First-principles data

With RPBE, we obtain for Cd1 Hg1 Mg2 Te4 (Cm) (+1.5% biaxial strain in the (001) plane) an effective mass of electrons of 0.11 m_e.
With WC, we obtain for Ge1 N4 Si2 (P2₁/m) (+1.2% shear strain between [100] and [010]) (remark: doubtful) an effective mass of electrons of 0.50 m_e.
With DFT (PBE), we obtain for Sc4InN5 (I4/mmm) (remark: doubtful: the gap is so narrow that the bands may be inverted) an effective mass of electrons of 0.25 m_e.
Calculations on ScSnGeSbSe5 (P3m1) (+2% biaxial strain in the (0001) plane, other dimensions held) with rVV10 (remark: doubtful) yield an effective mass of electrons of 0.35 m_e.
With rev-vdW-DF2, we obtain for RuO4 (C2/c) (+1.6% uniaxial strain along [001]) an effective mass of electrons of 2.54 m_e.
With DFT-LDA, we obtain for ordered Sc₀.₅In₀.₅N (P3̄m1) an effective mass of electrons of 0.37 m_e.
Calculations on CuAlCl4 (P2/m) with PBE+D3(BJ) yield an effective mass of electrons of 0.47 m_e.
With r2SCAN meta-GGA, we obtain for Pt1 Rb2 S2 (Immm) an effective mass of electrons of 0.75 m_e.
Calculations on a free-standing 2D crystal of Bi1 S3 Sb1 (+1.5% biaxial strain in its plane) with DFT-LDA yield an effective mass of electrons of 0.14 m_e.
Calculations on Nb1 O10 Ta1 V2 (Pm) (+2% uniaxial strain along [010], other dimensions held) with DFT (PBE) yield an effective mass of electrons of 2.51 m_e.
With r²SCAN+rVV10, we obtain for PbSnCl4 (R-3m) an effective mass of electrons of 0.70 m_e.
With DFT (PBEsol), we obtain for O4 Sc1 Ta1 (Cmmm) (remark: doubtful) an effective mass of electrons of 0.86 m_e.
With DFT (PBEsol), we obtain for Al1 As4 In2 Sc1 (P3m1) an effective mass of electrons of 0.07 m_e.
Calculations on KGaF4 (I-4m2) with DFT-LDA yield an effective mass of electrons of 0.64 m_e.
With GFN1-xTB (tight binding), we obtain for WMo3S8 (Pmm2) (+1% biaxial strain in the (010) plane) (remark: doubtful: it relaxed to a cell whose proportions differ from the given one's by over 8%) an effective mass of electrons of 0.80 m_e.
With DFT (PBE), we obtain for Cd1 Mg3 Te8 Zn4 (Pm) an effective mass of electrons of 0.11 m_e.
With DFT (PBEsol), we obtain for Bi1 In2 O6 Sc1 (P3̄m1) an effective mass of electrons of 0.41 m_e.
With rSCAN, we obtain for ordered Si₀.₅Sn₀.₅ (F4̄3m) (+2% uniaxial strain along [111]) an effective mass of electrons of 0.14 m_e.
With rSCAN, we obtain for Pb2BiTaO6 (Amm2) (+3.38% shear strain between [001] and [100]) an effective mass of electrons of 0.57 m_e.
Calculations on Al1 N4 Sc1 Y2 (Pmm2) (on the lattice of Y2GaAlN4) with DFT (PBE) yield an effective mass of electrons of 0.43 m_e.
With DFT-LDA, we obtain for O3 Si1 Zn1 (R32) an effective mass of electrons of 0.33 m_e.
Calculations on alpha-SnSe (Pnma) (+1.5% uniaxial strain along [100], other dimensions held) with rev-vdW-DF2 (remark: doubtful: the k-points may have missed a band edge, or a crossing of bands) yield an effective mass of electrons of 0.22 m_e.
Calculations on vacancy-ordered double perovskite Cs₂PbCl₆ with PBE+D3(BJ) yield an effective mass of electrons of 0.62 m_e.
Calculations on O8 Si1 Ti3 (P2/m) (-2.4% biaxial strain in the (001) plane) with GFN1-xTB (tight binding) yield an effective mass of electrons of 1.46 m_e.
Calculations on KScSTe (R3m) with DFT-LDA yield an effective mass of electrons of 0.57 m_e.
Calculations on trigonal Te (P3121) with revPBE (remark: doubtful: it relaxed to a cell whose proportions differ from the given one's by over 8%) yield an effective mass of electrons of 0.09 m_e. In experiments on it, the electron mass is 0.08 m_e (density-of-states).
Calculations on Li2 Nb1 P1 S6 (R3) with optB88-vdW yield an effective mass of electrons of 1.30 m_e.
With r2SCAN meta-GGA, we obtain for BaSrHfTiO6 (Cm) (-2% uniaxial strain along [001]) an effective mass of electrons of 0.68 m_e.
With r²SCAN+D3(BJ)-ATM, we obtain for HfTiO4 (Pmc21) an effective mass of electrons of 1.62 m_e.
Calculations on SnPbBr4 (P2/m) with rVV10 yield an effective mass of electrons of 0.37 m_e.
Calculations on GeSe2 (P6222) with r2SCAN meta-GGA yield an effective mass of electrons of 0.09 m_e.
With PBEsol+D3(BJ), we obtain for ordered Ga₀.₅Al₀.₅Sb (P3m1) an effective mass of electrons of 0.08 m_e.